Simulation summary

RbCaSb, thin (100)-oriented layer, about 11 Å thick, with Mg for the outermost Ca by HSE06 → calculated band gap Eg 1.52 eV
LiTaNb2O8 in P-1 by PBEsol → calculated band gap Eg 3.30 eV
Sb6S2Te7(110) slab in C2/m, 8.2 Å film by HSE12 → calculated band gap Eg 1.20 eV
Ga4Al4TeSe3S4 in P3m1 by HSE06+D3 → calculated band gap Eg 2.23 eV